Simulation summary

Task: estimate the r2SCAN result for rock-salt PbSe (#225) (+5.4% [001]/[110] shear strain).
Answer: computed band gap Eg 0.30 eV
Measurements on unstrained PbSe (halite, Fm-3m) find a band gap of 0.26 eV (298 K).

Q: What does HSE06 give for AlGa2Ta (#119)?
A: The cell volume per atom is 15.6 A^3/atom.

Q: What does r2SCAN give for CdSnSr (#186)?
A: The formation energy from the elements is -0.63 eV atom⁻¹.

Q: What does r2SCAN give for CrH5K2 (#123) (remark: not the ground state)?
A: The formation energy from the elements is -0.25 eV atom⁻¹.

Q: What does PET-OMat-S (machine-learned potential) give for MgDyAlPb2 (P3m1)?
A: The cell volume per atom is 27.7 A^3/atom.

Task: estimate the N12 result for NiV5 (#65) (at a pressure of 4.5 GPa).
Answer: density of states within about 0.2 eV of the Fermi energy 1.249 states/eV per atom

Q: What does r2SCAN give for Al2AsIn3P4 (#160) (in the unit cell of Ga3Al2P4As)?
A: The nearest-neighbor distance averaged over all atoms is 2.350 Å and the average distance from the In site to its 4 nearest neighbors is 2.424 Å.

Q: What does r²SCAN+D3(BJ) give for 1T-Se2V (#164) (+3% [1-100]/[11-20] shear strain)?
A: The lowest Γ-point phonon frequency excluding acoustic modes (imaginary reported as negative) is 140.2 cm-1.

Q: What does PET-OMat-S (machine-learned potential) give for Al3GaIn2Sb6 (#156)?
A: The cell volume per atom is 32.3 A^3/atom.

Q: What does AM05 give for Al4InP3Sb2 (#160)?
A: The direction-averaged hole mass mh (harmonic mean) is 0.227 m₀.

Task: estimate the HSE12+SOC result for Cu3TaTi2 (#10).
Answer: computed band gap Eg 0.00 eV

Q: What does DD-r²SCANH+SOC give for Cl2MoO2 (#26)?
A: The computed band gap Eg is 4.37 eV.

Q: What does r2SCAN give for Ca3Zn2Ga (P4/mmm) (-0.5% biaxial strain in the (100) plane)?
A: The density of states within about 0.2 eV of the Fermi energy is 0.481 states/eV per atom, the total energy per atom referenced to zero strain is 0.320 meV atom⁻¹ and the mean in-plane normal stress in the tension-positive convention is -0.334 GPa.

Task: estimate the r²SCAN+rVV10 result for Co2InTa (#225).
Answer: cell volume per atom 14.2 A^3/atom

Q: What does HISS give for ordered Hf0.5Ti0.5Se2 (#12)?
A: The computed Eg (direct) is 0.802 eV.

Q: What does MACE-MPA-0+D3(BJ) (machine-learned potential) give for AgBGeO4 (#82)?
A: The elastic stiffness coefficient c44 is 24.27 GPa, the νH is 0.373, the longitudinal sound velocity vl (polycrystalline) is 5.643 km/s, the transverse wave speed cT in a polycrystalline solid is 2.540 km/s and the θD^el is 370.4 K.

Q: What does MACE-MPA-0 (machine-learned potential) give for Sc2Rh3In2 (R-3m)?
A: The formation energy from the elements is -0.75 eV atom⁻¹.

Task: estimate the r2SCAN result for Ag2BaO4Sn (#23).
Answer: cell volume per atom 16.6 A^3/atom

Q: What does LAK give for HfZrSbP (R3m)?
A: The cell volume per atom is 21.5 A^3/atom.

Task: estimate the r²SCAN+D3(BJ)-ATM result for Ti2Ta2SeS (Imma).
Answer: formation energy from the elements -0.98 eV atom⁻¹

Task: estimate the HISS result for Au2Ga2ScSr (#164).
Answer: density of states within about 0.2 eV of the Fermi energy 0.327 states/eV per atom

Q: What does M06-SX give for La4S2TeSeH4 (C2/m)?
A: The computed band gap Eg is 2.91 eV.

Task: estimate the rev-vdW-DF2 result for FeNiPt2 (#123) (-2.25% [001] uniaxial strain).
Answer: density of states within about 0.2 eV of the Fermi energy 0.943 states/eV per atom, average electron speed at the Fermi level 3.068 10⁵ m/s, spin polarisation of the electronic states near the Fermi level -56.92 %, maximum site-projected spin moment 3.085 μ_B, total energy per atom referenced to zero strain 3.671 meV atom⁻¹ and stress along the uniaxial loading direction (positive for tension) -3.699 GPa

Task: estimate the optB86b-vdW result for H6Mg2Sr (#123).
Answer: computed Eg (direct) 2.814 eV

Q: What does r2SCAN give for AgMg2Pt (#225)?
A: The electron-phonon coupling constant λ is 0.250 and the electron mean free path at 300 K is 22.34 nm.

Q: What does LDA give for ordered Hf1.5Ti0.5Rh (#99) (under biaxial strain of -2.25% in the (001) plane, other dimensions fixed)?
A: The computed band gap Eg is 0.00 eV.

Task: estimate the HSE06+D3(BJ) result for Bi4SSeTe4 (#8).
Answer: computed band gap Eg 1.16 eV

Q: What does evGW0@PBEsol give for SSe2Sr3 (#71)?
A: The computed band gap Eg is 3.66 eV.

Task: estimate the PBEsol result for ordered MgS0.25Te0.75 (#8) ((001) in-plane biaxial strain of +2%).
Answer: total energy per atom referenced to zero strain 3.339 meV atom⁻¹ and mean in-plane normal stress in the tension-positive convention 0.871 GPa

Q: What does CHGNet 0.3.0 (machine-learned potential) give for PtTe (#194)?
A: The lowest Γ-point phonon frequency excluding acoustic modes (imaginary reported as negative) is -98.90 cm-1.

Task: estimate the DD-RSH-CAM result for Pb5SrTe6 (#12).
Answer: computed band gap Eg 1.41 eV

Task: estimate the HSE12s result for Au2Ag3 (C2/m).
Answer: cell volume per atom 17.7 A^3/atom